Simulation summary

* Y4GaCTe (Cmcm, no. 63): DFT-r2SCAN energy of formation -0.8 eV per atom
* NaCd2PuO6 (R3, no. 146): r2SCAN+U electrons per atom (filled shells, Cd 4d) 9.9, band centre from the valence band top (filled shells, Cd 4d) -6.49 eV, electrons per atom (filled shells, Pu 6d) 1.7, band centre from the valence band top (filled shells, Pu 6d) -3.46 eV, electrons per atom (filled shells, Pu 5f) 4.7, band centre from the valence band top (filled shells, Pu 5f) -1.85 eV